First-principles data

DFT (r2SCAN) predicts that La2Al3Ge4 in Cmce has a σ_abs/V for a small spherical nanoparticle in water at λ = 400–700 nm of 9.6 μm²/μm³ and a σ_abs/V for a small spherical nanoparticle in water at λ = 700–1350 nm of 3.1 μm²/μm³.